Within r2SCAN, TlFr4Br5 in I4, tetragonal is found to have a ΔEf of -1.84 eV atom⁻¹.
Within optPBE-vdW, PuSb2 (110) in Cmce, orthorhombic (8.6 Å film) is found to have an electronic density of states near the Fermi level (within about 0.4 eV) of 2.242 states/eV per atom, a spin polarization near EF of 85.40 % and a highest spin moment of any atom of 5.270 Bohr magnetons.
Bi2Rh2Sr (010) in P2_1/m, monoclinic (4.7 Å film) was studied in MS0 (remark: doubtful: it includes the strain energy of another functional's geometry), where its γ_surf equals 0.63 J m⁻².
Within HSE06, Na2HgBr4 in Cmmm is found to have a theoretical largest spacing between adjacent energy levels near the Fermi level of 2.996 eV and a theoretical E_LUMO − E_HOMO of 2.996 eV.
Within r2SCAN, a neutral nitrogen-site vacancy (VN) in Mo2ZrN3 in P6_3/mcm, hexagonal (36-atom cell) is found to have an electronic density of states near the Fermi level (within about 0.4 eV) of 0.455 states/eV per atom.
Within r2SCAN+rVV10, an iron dopant on a cobalt site (FeCo) in Ga3Co2Sr in Cmcm, orthorhombic (1 in 8) (remark: doubtful: the cells may be in different spin or electronic states, so their differences needn't come from the stated change) is found to have an electronic density of states near the Fermi level (within about 0.4 eV) of 0.481 states/eV per atom and a total magnetization of the cell of 12.07 Bohr magnetons.
Ni3Pt2Co (010) in Cm, monoclinic (3.9 Å film) was studied in HISS, where its theoretical energy band gap equals 0.00 eV.
Within LAK, platinum on a lattice site (PtPd) in fcc Pd (1 in 27) (remark: doubtful: it includes the strain energy of another functional's geometry) is found to have a substitution energy of -0.11 eV.
Within LDA, Al2GaAg3 (010) in Pmmn, orthorhombic (13.1 Å film) (remark: doubtful: it includes the strain energy of another functional's geometry) is found to have a γ_surf of 1.13 J m⁻².
Within PBEsol, ZrSr2O4 (010) in Pbam, orthorhombic (15.3 Å film) is found to have a γ_surf of 1.16 J m⁻².
NbTa5Ti2 in I4/mmm, tetragonal was studied in HSE06, where its electronic density of states near the Fermi level (within about 0.4 eV) equals 1.217 states/eV per atom.
Pb substituting for Pt in Pt2Si in I4/mmm (1 in 16) was studied in r2SCAN+SOC, where its substitution energy equals 4.26 eV.
Within r2SCAN, Ga4Rh5Fe (110) in P4/mmm, tetragonal (8.4 Å film) is found to have a work function Φ of 4.88 eV.
A neutral tellurium interstitial (Te_i) in Ge6SSe4Te in P1, triclinic (24-atom cell) was studied in HSE06, where its theoretical E_LUMO − E_HOMO equals 0.000 eV.
Within PBEsol, CaH4SeO6 in C2/c, monoclinic is found to have a ΔEf of -1.43 eV atom⁻¹. In experiments on it, the formation enthalpy is -407.9 kcal/mol (298 K).
Within HSEsol, Ni5SbGe2S8 in P-42m, tetragonal (middle pair) is found to have an electronic density of states near the Fermi level (within about 0.4 eV) of 0.506 states/eV per atom.
InZnHf2 in P4/mmm, tetragonal was studied in PET-OMAD-S (machine-learned potential), where its arithmetic mean of the Voigt and Reuss shear moduli equals 48.56 GPa, its VRH Young's modulus equals 126.4 GPa, its C11 equals 154.9 GPa, its C12 equals 76.57 GPa, its C13 equals 86.48 GPa and its C33 equals 148.2 GPa.
Within PBEsol, a thin film exposing the (100) face of AlIr4 (about 9 Å thick ({310} on the underlying cubic axes), with Co for the outermost Ir) is found to have a magnetization M of 0.28 μB per atom.
A neutral aluminum-site vacancy (VAl) in AlIn3Pd4 in R3, rhombohedral (32-atom cell, from the pure elements) was studied in r2SCAN+rVV10 (remark: doubtful), where its formation energy E_f equals 2.69 eV.
GaCoLa3S7 in P6_3, hexagonal was studied in AM05 (remark: doubtful: the moment doesn't fit the electron count, so bands are partly filled on this k-mesh), where its theoretical largest spacing between adjacent energy levels near the Fermi level equals 0.447 eV and its theoretical E_LUMO − E_HOMO equals 0.000 eV.
Ag2CaSr in P4/mmm, tetragonal was studied in PET-MAD-S 1.6 (machine-learned potential), where its compression modulus equals 38 GPa.
Within SOGGA, neutral titanium on the niobium site (TiNb) (next to 1 C and 5 N) in Nb2Ti3CN4 in I4mm, tetragonal (50-atom cell, from the pure elements) (remark: doubtful: it includes the strain energy of another functional's geometry) is found to have a formation energy E_f of -1.24 eV.
The (110) surface of Y4RuNi3 in P4/mmm (7.1 Å film) was studied in SOGGA, where its electronic density of states near the Fermi level (within about 0.2 eV) equals 0.879 states/eV per atom.
Within r2SCAN, a silver dopant on a manganese site (AgMn) in WZn2MnO6 in R3, rhombohedral (1 in 4) (remark: not the ground state) is found to have a substitution energy of 3.96 eV.